Calculated properties

PET-OMat-S (machine-learned potential) gives wurtzite HgSe [P63mc] a ΔEf of -0.19 eV/atom. In the lab, HgSe (F-43m) shows a formation enthalpy of -43.3 kJ/mol.
DFT (PBEsol) gives HfWSi2C4 [P3m1] (P3m1 order with 10% unlike pairs) a ΔEf of 0.09 eV/atom.
DFT (PBEsol) predicts that AlMn [P4/mmm] (-1.2% biaxial strain in the (001) plane) (remark: not the ground state) has a calculated band gap Eg of 0.00 eV.
r2SCAN-L gives Nb4MnRu [Pmma] a mean density of states in a window of roughly ±0.4 eV centred on EF of 0.737 states/eV per atom.
PBEsol+DMFT gives VRh [P4/mmm] a largest persistent d-electron local moment in the paramagnet of 0.379 Bohr magnetons, an instantaneous d-shell moment (maximum over sites) of 1.922 Bohr magnetons and a ratio of the quasiparticle effective mass to the band mass of 1.367.
rev-vdW-DF2 gives MnSe2 [P-3m1] a μ_orb of the most magnetic element of 0.030 Bohr magnetons.
DFT (PBEsol) gives BaMn2PAs [I4mm] an a-axis lattice constant of 3.792 Å, a unit cell dimension c of 12.91 Å, a D_calc of 6.315 g cm⁻³ and a mean nearest-neighbour distance of 2.477 Å.
DFT (PBEsol) predicts that CsScTe2 [P63/mmc] (on the lattice of RbScTe2) has an effective mass of electrons of 0.49 mₑ.
DFT (PBEsol) predicts that VRuFeIn [F-43m] has a frequency of the lowest Γ-point optical mode (negative values denote imaginary frequencies) of 151.0 cm^-1.
r2SCAN+SOC gives Nb2TaVGe2 [Immm] (on the lattice of Zr2TaVGe2) a mean density of states in a window of roughly ±0.2 eV centred on EF of 0.635 states/eV per atom.
MACE-MPA-0 (machine-learned potential) gives Ni5Sn2 [P4/mmm] (remark: without LO-TO splitting) a highest phonon wavenumber at q = 0 (without LO–TO splitting) of 231 cm^-1.
r2SCAN meta-GGA predicts that Ge4SnSTe4 [R-3m] (at 0.5 GPa) has a relative volume variation of -0.931 %.
WC gives V2MoSi [Ama2] a mean density of states in a window of roughly ±0.2 eV centred on EF of 0.764 states/eV per atom.
r2SCAN+D3(BJ) predicts that InGa7Se7S [P3m1] has a calculated band gap Eg of 1.34 eV.
PET-OMat-S (machine-learned potential) predicts that Y2Cr2C3 [C2/m] (-1% biaxial strain in the (001) plane) has an atomic volume of 13.3 Å³/atom.
r2SCAN meta-GGA predicts that LaLuO3 [Pnma] has an atomic volume of 14.7 Å³/atom.
r2SCAN meta-GGA gives TiCo2IrSi5 [P3m1] (-0.5% biaxial strain in the (0001) plane) a calculated band gap Eg of 0.00 eV.
HSEsol predicts that Gd2AgPtAl8Ge4 [C2/m] has a calculated band gap Eg of 0.00 eV.
SevenNet-l3i5+D3(BJ) (machine-learned potential) predicts that Hf2ZrSnS8 [P2/m] has an energy relative to the ordered P2 structure of 0.038 meV/atom.
r2SCAN meta-GGA predicts that Na2BaPb2Te4 [C2/m] (remark: doubtful: it includes the strain energy of another functional's geometry) has a ΔEf of -0.93 eV/atom.
DFT (PBEsol) gives TaNb3Co4P4 [Pm] (at 6 GPa) a mean density of states in a window of roughly ±0.4 eV centred on EF of 0.685 states/eV per atom.
SevenNet-0 (machine-learned potential) gives MgSc2GeO6 [P-6m2] (remark: without LO-TO splitting) a highest phonon wavenumber at q = 0 (without LO–TO splitting) of 760 cm^-1.
DFT (PBEsol) gives Zn6SnSiNF [F-43m] an atomic volume of 15.2 Å³/atom.
revTPSS predicts that PbCO3 [Pmmn] (at 8 GPa) has an effective mass of electrons of 1.18 mₑ.
PET-OMat-S (machine-learned potential) predicts that NiPd7Al8 [Cm] (remark: without LO-TO splitting) has a highest phonon wavenumber at q = 0 (without LO–TO splitting) of 348 cm^-1.
CAM-B3LYP+SOC predicts that SnHg3S4 [P-43m] (+2% biaxial strain in the (001) plane, other dimensions held) has a calculated band gap Eg of 3.31 eV.
r2SCAN meta-GGA predicts that Cs2KVBr6 [Fm-3m] (remark: doubtful: the average over energy may be far from the value at the Fermi level itself, and can even change the other way) has a mean density of states in a window of roughly ±0.2 eV centred on EF of 0.782 states/eV per atom.
DFT (PBEsol) gives Pb2Hg6Se4Te3S [Fmm2] (remark: doubtful: the gap is so narrow that the bands may be inverted) a harmonic mean of the directional hole effective masses of 0.243 mₑ.
DFT (PBEsol) predicts that BeCu2SiS4 [Aem2] has an energy relative to the ordered I-42m structure of -18.12 meV/atom.
LAK gives BaLu2O4 [Fd-3m] a harmonic mean of the directional hole effective masses of 1.424 mₑ.
MACE-MPA-0+D3(BJ) (machine-learned potential) predicts that C4H20B4I2N2O6 [P-1] (at 3 GPa) has a shear modulus (VRH average) of 7.04 GPa, a VRH Young's modulus of 19.39 GPa and a polycrystalline Poisson's ratio ν (Hill average) of 0.377.
optB88-vdW predicts that NaLaTi2O6 [R3] has a ΔEf of -3.43 eV/atom.